m-hafnium oxide, complex formed by a W dopant on a Hf site and a Si dopant on a Hf site (W_Hf–Si_Hf), net charge -2, spin quantum number 1, approx. C1 local symmetry / r2SCAN on HSE06 geometries (remark: may be spin-contaminated) / net spin on all the Hf atoms 0.07 electrons / net spin on all the O atoms 0.31 electrons / net spin on all the Si atoms -0.59 electrons / net spin on all the W atoms 2.21 electrons